Crystal & Case & Functional & Remark & Result \\
\hline
gas-phase ligand-exchange reaction Zn(CH$_3$)$_2$ + SiH$_3$N(CH$_3$)$_2$ → Zn(N(CH$_3$)$_2$)(CH$_3$) + SiH$_3$CH$_3$ & - & transition-state theory with Eckart tunneling on ωB97M-V//ωB97X-D3(BJ) & not checked against measurements & log10 of the ratio of reaction rate to collision rate at 100 °C in the high-pressure limit -17.7; log10 of the ratio of reaction rate to collision rate at 200 °C in the high-pressure limit -15.2; log10 of the ratio of reaction rate to collision rate at 300 °C in the high-pressure limit -13.6; log10 of the ratio of reaction rate to collision rate at 400 °C in the high-pressure limit -12.4 \\
the gas-phase oxidative addition Rh(C2H4)Cp + NH3 → RhH(C2H4)(NH2)Cp & - & transition-state theory with Eckart tunneling on ωB97M-V//ωB97X-D3(BJ) & this method missed its lab check on rates; may be far slower at low pressure & log10 of the ratio of reaction rate to collision rate at 100 °C in the high-pressure limit -9.3; log10 of the ratio of reaction rate to collision rate at 200 °C in the high-pressure limit -8.4; log10 of the ratio of reaction rate to collision rate at 300 °C in the high-pressure limit -7.7; log10 of the ratio of reaction rate to collision rate at 400 °C in the high-pressure limit -7.2 \\
gas-phase oxidative addition of SiH$_2$Cl$_2$ to Ru(CH$_2$CHCHCH$_2$)(CO)$_2$ to form RuH(CH$_2$CHCHCH$_2$)(SiHCl$_2$)(CO)$_2$ & - & transition-state theory with Eckart tunneling on ωB97M-V//ωB97X-D3(BJ) & this method missed its lab check on rates; a far lower saddle may exist; may be far slower at low pressure & log10 of the ratio of reaction rate to collision rate at 100 °C in the high-pressure limit -8.3; log10 of the ratio of reaction rate to collision rate at 200 °C in the high-pressure limit -7.8; log10 of the ratio of reaction rate to collision rate at 300 °C in the high-pressure limit -7.4; log10 of the ratio of reaction rate to collision rate at 400 °C in the high-pressure limit -7.1 \\
the gas-phase abstraction Cu(dmap)2 + H → Cu(CH3N(CH2)CH2CH(CH3)O)(dmap) + H2 & dmap: 1-dimethylamino-2-propoxide & transition-state theory with Eckart tunneling on ωB97M-V//ωB97X-D3(BJ) & not checked against measurements; spin-contaminated & log10 of the ratio of reaction rate to collision rate at 100 °C in the high-pressure limit -7.5; log10 of the ratio of reaction rate to collision rate at 200 °C in the high-pressure limit -6.5; log10 of the ratio of reaction rate to collision rate at 300 °C in the high-pressure limit -5.8; log10 of the ratio of reaction rate to collision rate at 400 °C in the high-pressure limit -5.3 \\
clean Mo(110) & reaction MoCl5 → MoCl4* + Cl* at a full inhibitor layer of benzotriazole (bound by benzotriazole → C6H5N3*; 2.0 per nm²), less one molecule per cell,, in-plane cell area 1.54 nm², pressure of the gas 10 Pa & transition-state theory on optB88-vdW//r2SCAN+rVV10 & not checked against measurements; an upper limit; with estimated vibrations & log10 of the reactive sticking coefficient at 400 °C 0.0 \\
clean (100) surface of TiN & reaction Hf(NMe2)4 → C8H23HfN4* + H* (by C-H scission, on the surface's metal atoms; Hf(NMe2)4 = tetrakis(dimethylamido)hafnium) at a full inhibitor layer of butanethiol (bound by BuSH → C4H9S* + ½ H2; 5.6 per nm²), in-plane cell area 1.78 nm², pressure of the gas 10 Pa & transition-state theory on r2SCAN+rVV10 & not checked against measurements; from a constrained structure, not a true saddle; the inhibitors move aside, over an unknown barrier; the reference layer relaxed to a lower form; with estimated vibrations & log10 of the reactive sticking coefficient at 250 °C -58.7 \\
the gas-phase ligand exchange Cu(iPr-amd) + Al(CH3)3 → Cu(CH3) + Al(iPr-amd)(CH3)2 & iPr-amd: N,N'-diisopropylacetamidinate & transition-state theory with Eckart tunneling on ωB97M-V//ωB97X-D3(BJ) & not checked against measurements; in ωB97M-V at 300 °C it's limited by collisions, so only an upper bound; overstated, as the saddle lies below the reactants & log10 of the ratio of reaction rate to collision rate at 100 °C in the high-pressure limit 0.0; log10 of the ratio of reaction rate to collision rate at 200 °C in the high-pressure limit 0.0; log10 of the ratio of reaction rate to collision rate at 300 °C in the high-pressure limit 0.0; log10 of the ratio of reaction rate to collision rate at 400 °C in the high-pressure limit 0.0 \\
amorphous SiO$_2$ surface bearing 4.1 OH groups per nm² & reaction [C2H3O2]* + Mo(C6H6)2 → [C2H3O2]Mo(C6H6)* + C6H6 at a full inhibitor layer of acetic acid (bound by AcOH + OH* → C2H3O2* + H2O; 3.4 per nm²), in-plane cell area 1.45 nm², pressure of the gas 10 Pa & transition-state theory on rev-vdW-DF2//r2SCAN+rVV10 & not checked against measurements; a structure isn't fully relaxed; from a constrained structure, not a true saddle; one patch of a glass that a learned potential made; the slab has a lower form; with estimated vibrations & log10 of the reactive sticking coefficient at 250 °C -17.7 \\
amorphous Si$_3$N$_4$ surface with 4.3 NH$_2$ nm⁻² and 4.3 NH nm⁻² & reaction N-H* + MoCl5 → N-MoCl4* + HCl at a full inhibitor layer of butanoic acid (bound by nPrCOOH + NH2* → C4H7O2* + NH3; 4.3 per nm²), in-plane cell area 1.16 nm², pressure of the gas 10 Pa & transition-state theory on r2SCAN+rVV10 & not checked against measurements; from a constrained structure, not a true saddle; its edge-sharing tetrahedra may be unusually reactive; one patch of a glass that a learned potential made; the slab has a lower form; with estimated vibrations & log10 of the reactive sticking coefficient at 400 °C -15.5 \\
clean Ru(0001) & reaction RuO4 → RuO3* + O* at a full inhibitor layer of bis(dimethylamino)dimethylsilane (bound by SiMe2(NMe2)2 → SiC6H17N2* + ½ H2; 1.9 per nm²), in-plane cell area 1.57 nm², pressure of the gas 10 Pa & transition-state theory on rev-vdW-DF2//r2SCAN+rVV10 & not checked against measurements; from a constrained structure, not a true saddle; the inhibitors move aside, over an unknown barrier; with estimated vibrations & log10 of the reactive sticking coefficient at 250 °C 0.0 \\
amorphous WO3 with 4.1 OH per nm² (a model of tungsten's native oxide) & reaction O-H* + Hf(MeCp)2Me(OMe) → O-Hf(MeCp)2Me* + MeOH (Hf(MeCp)2Me(OMe) = methoxo(methyl)bis(methylcyclopentadienyl)hafnium), 1.46 nm² cell, gas at 10 Pa & transition-state theory on HSE06-D3(BJ)//r2SCAN+rVV10 & r2SCAN+rVV10 missed its lab check on sticking probabilities; an upper limit; no saddle was found; one patch of a glass that a learned potential made & log10 of the reactive sticking coefficient at 250 °C 0.0 \\
the gas-phase oxidative addition Pt(acac)2 + HCl → PtH(acac)2Cl & acac: acetylacetonate & transition-state theory with Eckart tunneling on ωB97M-V//ωB97X-D3(BJ) & this method missed its lab check on rates; a far lower saddle may exist; may be far slower at low pressure & log10 of the ratio of reaction rate to collision rate at 100 °C in the high-pressure limit -43.3; log10 of the ratio of reaction rate to collision rate at 200 °C in the high-pressure limit -34.9; log10 of the ratio of reaction rate to collision rate at 300 °C in the high-pressure limit -29.4; log10 of the ratio of reaction rate to collision rate at 400 °C in the high-pressure limit -25.5 \\